Simulation summary

Cl-modified Al(110) (4.4 Cl nm⁻² added to the bare surface), recoil ejection of Al from the surface, Al kicked along the outward surface normal with 10.26 eV, bonded by 7 Al-Al and 2 Al-Cl bonds, 2.12 Å beneath the topmost atom, 0.90 nm² supercell, T = 0 K, single trajectory
functional: r2SCAN molecular dynamics
magnetisation integrated within the Al's atomic spheres at t = 6.36 fs: 0.00 Bohr magnetons
magnetisation integrated within the Al's atomic spheres at t = 13.4 fs: 0.00 Bohr magnetons
magnetisation integrated within the Al's atomic spheres at t = 21.08 fs: 0.00 Bohr magnetons
magnetisation integrated within the Al's atomic spheres at t = 34.41 fs: 0.14 Bohr magnetons
magnetisation integrated within the Al's atomic spheres at t = 50.57 fs: 0.00 Bohr magnetons
magnetisation integrated within the Al's atomic spheres at t = 68.32 fs: 0.00 Bohr magnetons